Simulation summary

[MACE-MPA-0 (machine-learned potential)] LaHgHfSb₃ (P2₁/m): bulk modulus = 53 GPa
[PBEsol] Mg₂Zn₃S₄Se (R3m): calculated band gap = 1.82 eV